At the DFT-LDA level, KBr3 in R-3m shows a calculated smallest valence-to-conduction band gap at the same k-point of 2.211 eV.
At the r2SCAN meta-GGA level, the (100) surface of Ba2CaS3 in Immm (6.4 Å film) shows a VBM depth below vacuum of 3.7 eV.
According to r2SCAN meta-GGA, a neutral vacancy on the gallium sublattice in BaGa2B2O7 in Cmcm (24-atom supercell, referenced to the pure elements) has a defect formation energy of 10.3 eV.
According to DFT-LDA, a sheet of tin telluride (SnTe) in Pnma (3L) has a VBM depth below vacuum of 4.4 eV.
According to PET-OMAD-S+D3(BJ) (machine-learned potential), AgLiCdSiSe2S2 in P1 has an aggregate shear-wave velocity V_S of 1.860 km/s and a Θ_D (elastic) of 224.5 K.
At the PBEsol+DMFT level, AlNbCN in P3m1 shows a largest persistent d-electron local moment in the paramagnet of 0.151 μB and a largest instantaneous d-shell magnetic moment of 1.615 μB.
At the SevenNet-0 (machine-learned potential) level, a tellurium dopant on a boron site in dichromium boride (Cr2B) in I4/mcm (1 in every 8 substituted) shows a substitutional energy of 5.1 eV.
At the r2SCAN meta-GGA level, a sheet of GST124 (GeSb2Te4) shows a cell length a of 4.243 Å and a height difference Δz between the highest and lowest atoms of 11.12 Å.
According to AM05, a neutral selenium-on-magnesium antisite defect in MgCdZnSe3 in Cm (36 atoms/cell) has a calculated maximum gap around the Fermi energy of 1.077 eV and a calculated highest occupied to lowest unoccupied eigenvalue gap of 1.077 eV.
At the vdW-DF3-opt1 level, Cs2BaCd2Te4 in P-1 shows a calculated maximum gap around the Fermi energy of 1.301 eV and a calculated highest occupied to lowest unoccupied eigenvalue gap of 1.301 eV.
According to r2SCAN meta-GGA, ErCrO4 in I41/a has a net magnetization of 0.7 μ_B/atom.
According to GGA-PBEsol, RhPdZnGa in P4mm has a lowest optical phonon frequency at Γ (imaginary shown as negative) of 111.2 1/cm.
At the HSE06 hybrid DFT level, a phosphorus dopant on a nitrogen site (next to 4 Ti) in ZrTi2N2O3 in C2/m (1 in every 12 substituted) shows a cell length a of 10.22 Å, a length of lattice vector b of 3.968 Å, a c of 9.981 Å, an average of the 4 shortest interatomic distances from the doping site of 2.398 Å and a relative variation of the volume per atom of 2.636 %.
At the r2SCAN+D3(BJ)-ATM level, an arsenic dopant on an oxygen site in MgCdZn2O4 in I-4 (1 in every 16 substituted) (remark: doubtful) shows a M_tot per cell of 0.333 μB and a maximum atom-resolved spin moment of 0.112 μB.
According to PBEsol+SOC, a manganese dopant on a ruthenium site in filled skutterudite PrRu4As12 (1 in every 8 substituted) has an electronic DOS in a window of about ±0.4 eV centered on the Fermi energy of 0.628 states/eV per atom, a M_tot per cell of 5.703 μB, a maximum atom-resolved spin moment of 2.120 μB and a largest magnitude of the atomic orbital moment μ_L of 1.645 μB.
At the GGA-PBEsol level, a (110) film of MgZrZn2 (with a thickness of about 9 Å) shows a cell length a of 4.394 Å, a length of lattice vector b of 7.181 Å, an average nearest-neighbor distance of 2.787 Å and a height difference Δz between the highest and lowest atoms of 7.141 Å.
At the r2SCAN meta-GGA level, the (11-20) surface of MgHf2C in R3m (8.1 Å film) shows an average nearest-neighbor distance of 2.389 Å, an extent of the slab's atomic coordinates along the surface normal of 6.517 Å and a min. internuclear distance of 2.096 Å.
According to N12-SX, a Cd3ZnS2Te2(11-20) slab in P3m1 (4.3 Å thick film) (remark: doubtful: it includes the strain energy of another functional's geometry) has a specific surface energy of 0.2 J/m2.
According to HSE06 hybrid DFT, a sulfur dopant on a nitrogen site (4-fold site) in LaTaN2O in Fmm2 (1 in every 12 substituted) has a substitutional energy of 1.0 eV.
At the HSE06 hybrid DFT level, a (010) film of La6Ag5Al (~8 Å thick ({110} of the parent cubic lattice)) shows a calculated energy gap of 0.0 eV.
According to AM05, Mo4Pd3Pt5 in C2 has an electronic DOS in a window of about ±0.4 eV centered on the Fermi energy of 0.631 states/eV per atom.
At the TM level, a neutral vacancy on the scandium sublattice (site 2 of 3) in Sc3MoN4 in P2/c (32 atoms/cell) shows an electronic DOS in a window of about ±0.4 eV centered on the Fermi energy of 0.221 states/eV per atom.
At the MEAM (force field) level, Mn2CoNi12 in C2/m shows an aggregate shear-wave velocity V_S of 3.080 km/s and a Θ_D (elastic) of 459.3 K.
At the r2SCAN meta-GGA level, MgAg2SiTe2S2 in C2 shows a CBM effective mass of 0.20 m_e.
According to HSE06 hybrid DFT, a neutral selenium-on-tellurium antisite defect (next to 2 Mo and 1 W) in a sheet of WMo2Se3Te3 (27 atoms/cell) has a height difference Δz between the highest and lowest atoms of 3.778 Å, an average outward displacement of the defect's nearest neighbors of -0.016 Å and a maximum change in position of a host atom of 0.061 Å.
According to SCAN+rVV10, a neutral vacancy on the hafnium sublattice in Mg3Hf3Zr in P63/m (28 atoms/cell) has an electronic DOS in a window of about ±0.4 eV centered on the Fermi energy of 0.854 states/eV per atom.
At the HSE06 hybrid DFT level, an iron dopant on a silicon site in β-yttrium disilicate (1 in every 6 substituted) shows a cell length a of 6.921 Å, a length of lattice vector b of 8.961 Å, a c of 4.800 Å, an average of the 4 shortest interatomic distances from the doping site of 1.761 Å and a relative variation of the volume per atom of 1.710 %.
At the HISS level, Ca6Al2O in C2/m shows an electronic DOS in a window of about ±0.4 eV centered on the Fermi energy of 0.516 states/eV per atom.
According to r2SCAN+rVV10, a sheet of BiSb3Se4Te2 in Cm (layer number N = 1) (remark: doubtful: it includes the strain energy of another functional's geometry) has an E_f of -0.2 eV/atom.
According to GGA-PBEsol, a BaIn2Te4(100) slab in I422 (4.2 Å thick film) has a calculated energy gap of 1.7 eV.
At the LC-ωPBE level, Cr substituting for Se (site 1 of 3) in ZrSe3 in P21/m (1 in 24) (remark: doubtful: the run may have ended in a false, metastable or unconverged electronic or spin state) shows a calculated maximum gap around the Fermi energy of 0.590 eV, a calculated highest occupied to lowest unoccupied eigenvalue gap of 0.000 eV and a M_tot per cell of 4 μB. Experimentally, undoped ZrSe3 (ZrSe3 type, P21/m) has an optical gap of 1.25 eV.
At the HSE06 hybrid DFT level, a nitrogen dopant on an oxygen site (next to 1 Li) in LiYMo3O8 in P3m1 (1 in every 24 substituted) shows a calculated maximum gap around the Fermi energy of 1.985 eV and a calculated highest occupied to lowest unoccupied eigenvalue gap of 0.000 eV.